When CdTe (F-43m) is measured, the electron affinity is 4.28 eV (p-type). We ran GGA-PBEsol on the (1 1 0) surface plane of zincblende CdTe (F-43m) (film thickness 11.5 Å) and found that its electron affinity is 3.96 eV.
When the (0 0 1) surface plane of CsAlBr4 (Pnma) (film thickness 10.3 Å) is calculated with HSE06@PBE, the ionization energy is 7.85 eV.
When the (0 0 1) surface plane of rocksalt CdO (film thickness 9.4 Å) is calculated with r2SCAN meta-GGA, the electron affinity is 4.69 eV.
We ran vdW-DF-C09 on neutral As(i) in Al3NPAs (Imm2) (simulation box of 30 atoms) and found that its computed widest gap near the Fermi level is 0.548 eV and its computed gap between filled and empty levels is 0.000 eV.
When Cd4SSe3 (P3m1) is calculated with HSE06@PBE, the computed widest gap near the Fermi level is 1.445 eV and the computed gap between filled and empty levels is 1.445 eV.
When the (11-20) surface plane of GdEuO2 (R3m) (film thickness 3.8 Å) is calculated with MACE-MPA-0 (machine-learned potential), the surface energy is 0.52 J/m2.
When Na6SbPS8 (P-4) is calculated with GGA-PBE, the mean electron mass is 0.58 m_e.
We ran DFT-LDA on a thin film exposing the (110) face of GaAs (t ≈ 8 Å, outermost As atoms replaced with P) and found that its electron affinity is 4.27 eV.